DFT (PBEsol) run on NbZrInAl (space group P4mm, No. 99) finished: N(E) within ~0.2 eV of E_F = 0.519 states/eV per atom